Au2BrI in P42cm | PET-OMat-S+D3(BJ) (machine-learned potential) | elastic constant C44: 8.58 GPa | Poisson's ratio (Hill average): 0.337
PtIrMg₄Si₂ in P-6m2, No. 187 | PET-OMat-S (machine-learned potential) | elastic constant C44: 65.51 GPa | Poisson's ratio (Hill average): 0.223 | longitudinal speed of sound in a polycrystal: 5.380 km/s | transverse speed of sound in a polycrystal: 3.213 km/s | elastic Debye temperature: 411.3 K
V7Co in I4/mmm | MEAM (force field) | elastic constant C44: 50.74 GPa | Poisson's ratio (Hill average): 0.347 | longitudinal speed of sound in a polycrystal: 5.959 km/s | transverse speed of sound in a polycrystal: 2.882 km/s | elastic Debye temperature: 407.5 K
In₂GeTe in I-42d, No. 122 | PET-OMat-S+D3(BJ) (machine-learned potential) | elastic constant C44: 25.43 GPa | Poisson's ratio (Hill average): 0.303 | longitudinal speed of sound in a polycrystal: 3.464 km/s | transverse speed of sound in a polycrystal: 1.841 km/s | elastic Debye temperature: 191.2 K
WO3 in P4/nmm | PET-OMAD-S (machine-learned potential) | elastic constant C44: 57.98 GPa | Poisson's ratio (Hill average): 0.268 | longitudinal speed of sound in a polycrystal: 6.577 km/s | transverse speed of sound in a polycrystal: 3.700 km/s | elastic Debye temperature: 509.6 K [measured: WO3 (phase not stated): Debye temperature 380 K (1 to 55 K, calorimetric, heat capacity)]
AgNiCa₂C in P4/mmm, No. 123 | PET-OMat-S (machine-learned potential) | elastic constant C44: 21.19 GPa | Poisson's ratio (Hill average): 0.271
RhMnHf₂ in P4/mmm, No. 123 | PET-OMat-S (machine-learned potential) | elastic constant C44: 64.00 GPa | Poisson's ratio (Hill average): 0.310 | longitudinal speed of sound in a polycrystal: 4.582 km/s | transverse speed of sound in a polycrystal: 2.406 km/s | elastic Debye temperature: 314.9 K
ZnIrScY in F-43m, No. 216 | DFT (PBEsol) | elastic constant C44: 34.38 GPa | Poisson's ratio (Hill average): 0.366 | longitudinal speed of sound in a polycrystal: 4.277 km/s | transverse speed of sound in a polycrystal: 1.967 km/s | elastic Debye temperature: 248.6 K